With DFT-HSE06, we obtain for orthorhombic Nb4Cu3Rh [Pmmm, no. 47] a volume of 15.0 Å³/atom. With MS-B86bl, we obtain for orthorhombic SrMnPtAs2 [F222, no. 22] a density of states within about 0.4 eV of the Fermi level of 0.462 states/eV per atom and a largest spin moment on one atom of 3.620 μB. Calculations on triclinic C14H16N2S6 [P-1, no. 2] (P = 4 GPa) with TM (remark: doubtful) yield a hole mass (harmonic mean over directions) of 1.302 m_e. Calculations on TiPd2 [I4/mmm] (at 20 GPa) with AM05 yield a density of states within about 0.2 eV of the Fermi level of 0.616 states/eV per atom and a mean Fermi velocity of 3.636 10⁵ m/s.